## lithium zirconium selenide (LiZr3Se6) in No. 164
r2SCAN+rVV10 results
ε2 at 0.5 eV excluding the intraband (Drude) term: 3.3
ε2 at 0.75 eV excluding the intraband (Drude) term: 0.01
ε2 at 1 eV excluding the intraband (Drude) term: 0.00
ε2 at 1.25 eV excluding the intraband (Drude) term: 0.07
ε2 at 1.5 eV excluding the intraband (Drude) term: 2.0
ε2 at 2 eV excluding the intraband (Drude) term: 11

## CsCl-type LiPd
DFT (r2SCAN) results
unscreened Drude plasma frequency ħω_p: 7.21 eV
first (lowest) plasmon energy: 7.80 eV
interband absorption edge: 1.09 eV
localized surface plasmon resonance quality factor −ε1/ε2 at 633 nm: 0.38
solar absorptance of an opaque sample: 33 %
visible light transmission (VLT) through a 10 nm film: 31 %

## Y-Au-Zn compound Y2AuZn in No. 123
DFT (r2SCAN) results
unscreened Drude plasma frequency ħω_p: 3.89 eV
minimum Drude plasma frequency over polarization directions: 3.01 eV
first (lowest) plasmon energy: 12.31 eV
localized surface plasmon resonance quality factor −ε1/ε2 at 633 nm: 0.27
solar absorptance of an opaque sample: 43 %
visible light transmission (VLT) through a 10 nm film: 37 %

## C26H38N6S2 in P-1
r2SCAN+rVV10 results
mean Bader basin volume V_Bader of C: 9.2 Å3
mean Bader basin volume V_Bader of H: 6.2 Å3
mean Bader basin volume V_Bader of N: 12.1 Å3
mean Bader basin volume V_Bader of S: 32.1 Å3

## C12H13CsO9 in No. 2
r2SCAN+rVV10 results
energy separation between the two highest valence bands: 0.04 eV

## sodium cobalt bromide (Na6CoBr8) in No. 166
r2SCAN+U+rVV10 results
NN Co–Br separation: 2.65 angstrom
NN Na–Br separation: 2.92 angstrom

## lanthanum magnesium germanide (LaMg2Ge2) in No. 123
DFT (r2SCAN) results
lightness in the CIE L*a*b* color space: 78
a* value: -1
b* coordinate in CIELAB colour space: 1
chroma C*: 1

## magnesium hafnium telluride (MgHf4Te8) in No. 166
r2SCAN+rVV10 results
Drude plasma frequency: 2.81 eV
RMS Fermi velocity: 4.86 ×10⁵ m/s
bulk resistivity × electron mean free path: 31.2 ×10⁻¹⁶ Ω m²
ħω_p,min: 1.61 eV
maximum plasma frequency: 3.25 eV
resistivity scaling figure of merit ρλ for the best axis: 23.5 ×10⁻¹⁶ Ω m²